First-principles data

According to r²SCAN, the F_i–In_Ge center in Ge-I (using measured cell parameters, net charge 0) (remark: such values missed their lab check; one k-point can split like atoms by about 0.3 eV) has a Ge 2p XPS binding energy shift from the pristine host (initial-state approximation, one atom 2.5 Å away from the defect center) of -0.54 eV, a Ge 2p XPS binding energy shift from the pristine host (initial-state approximation, one atom 2.8 Å away from the defect center) of 0.45 eV, a Ge 2p binding-energy shift from the defect-free crystal in the initial-state approximation (average of 2 atoms 3.0 Å from the defect center) of -0.46 eV, a Ge 2p binding-energy shift from the defect-free crystal in the initial-state approximation (average of 2 atoms 3.7 Å from the defect center) of -0.01 eV, a Ge 2p binding-energy shift from the defect-free crystal in the initial-state approximation (average of 2 atoms 3.9 Å from the defect center) of -0.03 eV and a Ge 2p XPS binding energy shift from the pristine host (initial-state approximation, one atom 4.0 Å away from the defect center) of 0.10 eV.